First-principles data

Si: silicon with 1 As added and 3 Si removed, in charge state −2, structure 36c629 | PBEsol | energy from the start 0.00 eV